{"formula": "KAl(NH2)4", "sg": "C2221", "xc": "DFT (r2SCAN)", "nearest neighbours (N–H) [Å]": 1.01, "nearest neighbours (Al–N) [Å]": 1.85, "nearest neighbours (K–N) [Å]": 2.96}